We ran r2SCAN on TcOs (P-6m2) and found that its states at the Fermi level is 0.70 per eV per atom.
We ran r2SCAN+rVV10 on C<sub>8</sub>H<sub>24</sub>AlGe<sub>2</sub>P (P-1) and found that its nearest neighbours (C–H) is 1.09 Å, its nearest neighbours (Ge–C) is 1.94 Å, its nearest neighbours (Al–C) is 1.97 Å and its nearest neighbours (Ge–P) is 2.31 Å.
We ran r2SCAN+rVV10 on BrF<sub>4</sub>·2HF (Pc) and found that its volume is 12 Å³/atom.
We ran r2SCAN on ScCo<sub>4</sub>Ru (F-43m) and found that its wavelength (dip in reflectance) is 480 nm and its reflectance (dip in reflectance) is 55 %.
When C<sub>6</sub>H<sub>14</sub>Cl<sub>4</sub>N<sub>4</sub> (Pnnm) is calculated with r2SCAN+rVV10, the bulk modulus is 26 GPa.
We ran r2SCAN+rVV10 shifted to the HSE06 gap on YICl (C2/m) and found that its calculated onset above band gap is 0.32 eV, its onset of direct absorption at 10 per μm is 1.43 eV, its direct absorption at 589 nm is 18 per μm and its efficiency of an ideal solar cell 0.5 μm thick by direct absorption is 24.8 %.
We ran r2SCAN on Sc<sub>2</sub>Zn<sub>16</sub>In (R3m) and found that its states at the Fermi level is 0.20 per eV per atom.
We ran r2SCAN+rVV10 on Y<sub>3</sub>Zr<sub>2</sub>N<sub>4</sub> (P-3m1) and found that its permittivity at 633 nm (ε1) is -4.5 and its permittivity at 633 nm (ε2) is 9.8.
When CaMgS<sub>2</sub> (R-3m) is calculated with r2SCAN, the hole mass (in the ab plane) is 1.4 m_e and the hole mass (along c) is 0.42 m_e.
When LaAgO<sub>3</sub> (R-3c) is calculated with r2SCAN, the reflectance (450 nm) is 27 %, the reflectance (550 nm) is 26 %, the reflectance (633 nm) is 33 % and the reflectance (650 nm) is 39 %.
When C<sub>4</sub>N<sub>5</sub>S<sub>3</sub>Cl<sub>3</sub> (P2<sub>1</sub>/m) is calculated with r2SCAN+rVV10, the energy above hull is 252 meV/atom, the cohesive energy is 4.40 eV/atom and the density is 2.13 g/cm³.
We ran r2SCAN on CaY<sub>5</sub>In<sub>3</sub> (P6<sub>3</sub>/mcm) and found that its nearest neighbours (Y–In) is 3.10 Å, its nearest neighbours (Ca–Ca) is 3.41 Å and its nearest neighbours (Y–Y) is 3.41 Å.
We ran r2SCAN on Mg<sub>6</sub>PtCu<sub>5</sub> (Cmmm) and found that its unscreened plasma energy of free electrons is 7.40 eV, its least unscreened plasma energy over polarisations is 7.24 eV, its lowest plasmon is 12.10 eV, its plasmonic quality −ε1/ε2 at 633 nm is 1.3, its sunlight absorbed by an opaque piece is 18 % and its daylight through a 10 nm film is 27 %.
When Gd<sub>2</sub>TeS<sub>2</sub> (P-3m1) is calculated with r2SCAN+rVV10, the Neel temperature is 6.4 K, the mean field temperature is 10 K, the Curie Weiss temperature is -15 K, the magnon bandwidth is 1.1 meV, the fastest magnon speed is 0.54 km/s and the slowest magnon speed is 0.33 km/s.
We ran r2SCAN+rVV10 on Na3AmSb2 (P-3m1) and found that its states at the Fermi level per eV per atom of its element (Am 6d) is 0.17, its states at the Fermi level per eV per atom of its element (Am 5f) is 1.26, its states at the Fermi level per eV per atom of its element (Sb 5s) is 0.006 and its states at the Fermi level per eV per atom of its element (Sb 5p) is 0.57.
We ran r2SCAN with spin–orbit coupling on Na6OBr4 (R-3c) and found that its r2SCAN gap with the coupling is 2.43 eV.